Calculated properties

Q: What does CCSD(T)//ωB97X-D3(BJ) give for gaseous AlH2(iBu) (name: dihydrido(isobutyl)aluminium) (remark: not checked against measurements)?
A: The adiabatic electron affinity is 0.27 eV and the anion vertical detachment energy is 0.90 eV.

Q: What does r2SCAN give for the V_O–Hᵢ pair in α-quartz silica (space group P3₂21) (charge +1, C1 symmetry, atom: the defect's H, with 1 Si as neighbours) (remark: further local modes may be missing)?
A: The single-atom (Einstein) wavenumber (stiffest axis, with all other atoms held) is 2274 cm-1, the single-atom (Einstein) wavenumber (middle axis, with all other atoms held) is 848 cm-1 and the single-atom (Einstein) wavenumber (softest axis, with all other atoms held) is 827 cm-1.